Computed values

compound; symmetry; system; method; remark; surface formation energy [J m⁻²]
BiTi2(100) slab; I4/mmm; 10.2 Å thick film; LDA; doubtful: it includes the strain energy of another functional's geometry; 1.5
AlIn2(001) slab; C2/c; 13.3 Å thick film; WC; doubtful: it includes the strain energy of another functional's geometry; 0.6
WMo2Ge4Si2; Fmm2; (110) surface, 8.0 Å film; HSE06; doubtful: it includes the strain energy of another functional's geometry; 2.2
Co3Mn(0001) slab; R-3m; 3.9 Å thick film; r2SCAN; doubtful: it includes the strain energy of another functional's geometry; 1.7
MgBaF4(010) slab; Cmc21; 14.6 Å thick film; BEEF-vdW; doubtful: it includes the strain energy of another functional's geometry; 0.4
Pd4Pt4Fe(110) slab; I4/mmm; 11.6 Å thick film; PBEsol; -; 1.9
Co2La3Ge4(010) slab; C2/m; 8.3 Å thick film; HSE06; doubtful: it includes the strain energy of another functional's geometry; 1.3
Ca3BaGe2(110) slab; Pmc21; 4.3 Å thick film; SevenNet-l3i5 (machine-learned potential); -; 0.4
GaFe4Ti5(101) slab; P4/mmm; 8.6 Å thick film; PBEsol; -; 2.8
Al3InAsSb3(010) slab; Cm; 4.3 Å thick film; optPBE-vdW; doubtful: it includes the strain energy of another functional's geometry; 0.5
MoTiHf2N2(010) slab; Amm2; 7.5 Å thick film; r2SCAN; -; 2.7
BiSrO2Cl(010) slab; P21/m; 8.4 Å thick film; MACE-MPA-0 (machine-learned potential); -; 0.5